DFT results

With DD-PBE0 on HSE06 geometries, we obtain for the Sc–Cl complex (Sc_Zr–Cl_O) in monoclinic ZrO2 (charge +1, spin 1/2, on the O site with 3 Zr at a mean 2.09 Å, about C1 symmetry, nucleus: Zr with 7 O at 2.04 to 2.27 Å, 2.18 Å from the atom with the most spin) (remark: this charge is never the stable one) a quadrupolar coupling constant of ⁹¹Zr of 13.6 MHz and a spin density integrated over the atom's Voronoi cell of -0.013 electrons.